## RuAsP (Pmn21)
GW (G0W0@PBE) results
calculated band gap: 0.83 eV
experimental value: RuAsP (phase not stated): optical gap = 0.8 eV (298 K, approximate, sintered powder, diffuse reflectance)

## MgSnS2, sheet, +4% uniaxial strain along a shortest lattice vector
r²SCAN results
calculated band gap: 1.72 eV

## ordered W0.75Mo0.25O3 (Amm2, No. 38), -1.2% uniaxial strain along [010]
PBE0@PBE results
calculated band gap: 2.60 eV

## AuCuO4 (Amm2)
vdW-DF-C09 results
calculated band gap: 0.00 eV